First-principles data

- Sn3AgPt4La2 [P-4m2, #115]: r2SCAN meta-GGA average La Bader charge 1.69 e, average Pt Bader charge -1.20 e, average Ag Bader charge -0.09 e, average Sn Bader charge 0.50 e
- SnGa2Sr8 [C2/m, #12]: r2SCAN meta-GGA average Sr Bader charge 1.07 e, average Ga Bader charge -2.86 e, average Sn Bader charge -2.86 e
- Cu7RhNi4 [P-1, #2]: r2SCAN meta-GGA average Ni Bader charge 0.00 e, average Rh Bader charge -0.39 e, average Cu Bader charge 0.06 e
- Ru5Nb2Ta [Pbam, #55]: r2SCAN meta-GGA average Ta Bader charge 1.32 e, average Nb Bader charge 1.33 e, average Ru Bader charge -0.80 e